DFT results

Within hybrid DFT (HSE06), La2Y2Mg2AlGa (P4mm) (1 + 1 superlattice) (remark: doubtful: it includes the strain energy of another functional's geometry) is found to have a formation energy of -0.37 eV/atom.

Au4Ni (I4/mmm) was studied in DFT-PBEsol, where its formation energy equals 0.02 eV/atom.

Within DFT (r2SCAN), tetragonal TaNbWAl (#123) (4 + 4 superlattice) is found to have a formation energy of -0.15 eV/atom.

W2IrPt5 (Amm2) was studied in DFT (LDA) (remark: doubtful: it includes the strain energy of another functional's geometry), where its formation energy equals -0.23 eV/atom.